{"compound": "Bi2PS2", "space_group": "C2/m", "method": "DFT-LDA", "calculated band-gap energy [eV]": 0.18}
{"compound": "Zn2Lu", "space_group": "P6/mmm", "method": "r²SCAN+SOC", "calculated band-gap energy [eV]": 0.00}
{"compound": "H4Hg2N2BrCl", "space_group": "Pmm2", "system": "+2.4% biaxial strain in the (001) plane", "method": "DD-r²SCANH", "calculated band-gap energy [eV]": 4.36}
{"compound": "wolframite-type manganese molybdate", "space_group": "P2/c", "system": "-2.25% biaxial strain in the (001) plane", "method": "r²SCAN+SOC", "calculated band-gap energy [eV]": 0.41}
{"compound": "Ga4InHgSe8", "space_group": "P-42m", "method": "WC", "calculated band-gap energy [eV]": 0.00}
{"compound": "Mg2Ir3Ga", "space_group": "R-3m", "system": "on the lattice of Mg2Co3Ga", "method": "TPSS", "calculated band-gap energy [eV]": 0.00}
{"compound": "Cu3V", "space_group": "Pm-3m", "system": "on the lattice of VIr3", "method": "HSE06 hybrid DFT", "calculated band-gap energy [eV]": 0.00}
{"compound": "CuCoTi", "space_group": "I4mm", "system": "+0.8% biaxial strain in the (001) plane", "method": "r2SCAN meta-GGA", "calculated band-gap energy [eV]": 0.00}
{"compound": "In2CuNi2", "space_group": "P3m1", "method": "HSE06 hybrid DFT", "calculated band-gap energy [eV]": 0.00}
{"compound": "HgZn2Co3Zr3", "space_group": "Amm2", "system": "-3% biaxial strain in the (001) plane", "method": "HSE06 hybrid DFT", "calculated band-gap energy [eV]": 0.00}
{"compound": "GaInPAs", "space_group": "Pmm2", "system": "+0.8% biaxial strain in the (001) plane", "method": "M08-SO", "calculated band-gap energy [eV]": 2.65}
{"compound": "V2ZrTe4", "space_group": "Cm", "method": "r2SCAN meta-GGA", "remark": "doubtful: the gap is so narrow that the bands may be crossed or inverted", "calculated band-gap energy [eV]": 0.05}
{"compound": "PtNiFe6N2", "space_group": "P4/mmm", "system": "P4/mmm order with 33% unlike pairs", "method": "HSE06 hybrid DFT", "calculated band-gap energy [eV]": 0.00}
{"compound": "GeSeTe", "space_group": "I212121", "method": "GW (G0W0@PBEsol)", "calculated band-gap energy [eV]": 1.69}
{"compound": "Ga2ZnAu", "space_group": "Cmcm", "system": "on the lattice of CuZnGa2", "method": "r2SCAN meta-GGA", "calculated band-gap energy [eV]": 0.00}
{"compound": "copper aluminium diselenide (CuAlSe2)", "space_group": "R3m", "method": "PBEsol+D3(BJ)", "calculated band-gap energy [eV]": 0.00, "expt.": "CuAlSe2 (I-42d): band gap = 2.7 eV"}